First-principles data

Q: What does TASK give for extra Ag atom at an interstitial site near the amorphous HfO2/amorphous InGaZn4O7 interface (3.7 Å into the amorphous InGaZn4O7 from interface 2, bonded to 4 O at charge +5, bonded to 3 O + 3 Zn at charge +1) (remark: one site in one model; shallow levels aren't counted; includes a wider rearrangement of the stack; the defect moves or rebonds away from this site; its depth differs with its charge)?
A: The equilibrium charge state for EF = E_VBM of a-InGaZn4O7 is 4 e and the most stable charge state when EF lies at the CBM of a-InGaZn4O7 is 1 e.